DFT results

## C12H21NO4 in P1
r2SCAN+rVV10 results
electron effective mass for density of states calculations: 13 mₑ
conduction band effective density of states N_c at 300 K: 1.2e+21 cm^-3
energy separation between the two lowest conduction bands: 0.14 eV
hole effective mass: 26 mₑ
m_h* (DOS): 10 mₑ
effective valence band density of states (300 K): 8.5e+20 cm^-3

## monoclinic Nb2PdS5 in C2/m
DFT (r2SCAN) results
compression modulus: 64 GPa